HSE06 predicts that Bi at a substitutional site paired with a single vacancy in diamond cubic Si (Fd-3m, No. 227) (charge -1, spin 1, about C3v symmetry, nucleus: Si with 3 Si at 2.34 Å and 1 Bi at 2.71 Å, 4.51 Å from the atom with the most spin, mean of 3 alike) (remark: the isotropic part lacks core polarization) has a principal ²⁹Si hyperfine value (smallest in size) of -11.0 MHz, a principal ²⁹Si hyperfine value (middle in size) of -11.0 MHz and a principal ²⁹Si hyperfine value (largest in size) of -21.2 MHz. HSE06 predicts that an O-for-C substitution paired with a Ti-for-Si substitution in 4H-CSi (4H polytype, charge -1, spin 1/2, on the hexagonal site of C and the quasi-cubic site of Si, about Cs symmetry, nucleus: Si with 4 C at 1.84 to 1.91 Å, 3.34 Å from the atom with the most spin, mean of 2 alike) (remark: the isotropic part lacks core polarization) has a principal ²⁹Si hyperfine value (smallest in size) of -15.2 MHz, a principal ²⁹Si hyperfine value (middle in size) of -15.5 MHz and a principal ²⁹Si hyperfine value (largest in size) of -17.1 MHz.